Computed values

At the DFT-r2SCAN level, Ra₂PdAu [#225] shows an energy of formation of -0.54 eV/atom. At the r2SCAN+rVV10 level, B2 TiBe shows an energy of formation of -0.16 eV/atom. According to DFT-r2SCAN, NiPtSn2 [P-3m1] has an energy of formation of -0.43 eV/atom. According to DFT-r2SCAN, DyPt2Si2 [I4/mmm] has an energy of formation of -1.10 eV/atom. According to DFT-r2SCAN, Sc₂RhGa [#123] has an energy of formation of -0.85 eV/atom. At the DFT-r2SCAN level, IrPt₂B₂ [#194] shows an energy of formation of -0.22 eV/atom. According to DFT-PBE, rock-salt ZnS [Fm-3m] has an energy of formation of -0.50 eV/atom. Experiment gives ZnS (zincblende, F-43m) a formation enthalpy of -206 kJ/mol (298.15 K). At the DFT-r2SCAN level, Nb₂AlGeSb₂ [#38] shows an energy of formation of -0.20 eV/atom.